First-principles data

PBEsol run on cadmium zinc telluride Cd2Zn3Te5 (I-4m2) finished: electron effective mass m* = 0.07 m0
r2SCAN run on NaAlSnTe2Se2 (C2) finished: electron effective mass m* = 0.60 m0
MVS run on Mo3WO12 (Pm) finished: electron effective mass m* = 0.47 m0
PBEsol run on rubidium lithium platinum oxide Rb2Li2PtO4 (C2/m) finished: electron effective mass m* = 3.07 m0
r2SCAN+D4 run on CaBiS2Cl (C2/m) finished: electron effective mass m* = 0.41 m0
HSE06 run on lithium hafnium tungsten oxide Li2HfWO6 (R-3) finished: electron effective mass m* = 0.68 m0
r2SCAN+D3(BJ) run on BrNSrZn (R-3m) finished: electron effective mass m* = 0.20 m0
PBEsol run on Cu2Hg2S5Sc2Te (P1) finished: electron effective mass m* = 0.27 m0